{"compound": "PaSbTeTh", "space_group": "No. 129", "method": "r²SCAN", "largest site-resolved magnetic moment [μ_B]": 1.43, "saturation magnetisation μ_0M_s [T]": 0.00, "unsigned degree of spin polarisation at EF [%]": 0.00, "E(lowest non-FM order) − E(FM) [meV per magnetic atom]": -15}